{"formula": "CClO₂Pb", "sg": "#12", "case": "(110) surface, 12.4 Å thick layer", "xc": "HSE06", "ionisation energy [eV]": 7.45}
{"formula": "Ag₅STe₂", "sg": "#15", "xc": "PBEsol", "cell volume per atom [Å^3/atom]": 23.8}
{"formula": "Cu5Ge", "sg": "R32", "case": "Zn substituting for Ge, 1 in 4", "xc": "r2SCAN", "unit-cell edge length a [Å]": 4.447, "length of lattice vector c [Å]": 12.59, "avg. dopant–NN distance (12 neighbors) [Å]": 2.561, "lattice volume change on a per-atom basis [%]": -0.512}
{"formula": "CrGaMn₂", "sg": "#123", "case": "(110) surface, 8.0 Å thick layer", "xc": "r2SCAN", "remark": "doubtful", "mean NN distance [Å]": 2.647, "film thickness (nucleus to nucleus) [Å]": 7.406, "separation of the closest pair of atoms [Å]": 2.613}
{"formula": "BaGeNi", "sg": "#62", "case": "substitutional antimony on the germanium site, 1-in-8 replacement", "xc": "HISS", "average DOS within approximately ±0.4 eV of the Fermi level [states/eV per atom]": 0.329}
{"formula": "ZrW2O8", "sg": "Pmn21", "case": "F substituting for O (site 4 of 6), 1 in 32", "xc": "HSE06", "substitution energy E_sub [eV]": -0.16}
{"formula": "AsBa₂", "case": "(100) surface slab, about 10 Å thick, with calcium in place of the outermost barium", "xc": "HSE06", "calculated electronic band gap [eV]": 0.00}
{"formula": "ZrTiAg", "sg": "I4mm", "case": "(110) surface, 8.7 Å film", "xc": "HSE06", "calculated electronic band gap [eV]": 0.00}
{"formula": "FeCoSi", "case": "(010) film, about 7 Å thick", "xc": "PBEsol", "unit-cell edge length a [Å]": 4.801, "cell length b [Å]": 7.040, "mean NN distance [Å]": 2.314, "distance between the outermost atomic planes [Å]": 5.967}
{"formula": "CoMnSiV", "sg": "#216", "xc": "PBEsol", "calculated electronic band gap [eV]": 0.00}
{"formula": "CsRu2As2", "sg": "I4/mmm", "xc": "SevenNet-l3i5 (machine-learned potential)", "cell volume per atom [Å^3/atom]": 25.0}
{"formula": "CuGe₃V₁₂", "sg": "#47", "xc": "HSE06", "average DOS within approximately ±0.4 eV of the Fermi level [states/eV per atom]": 0.873}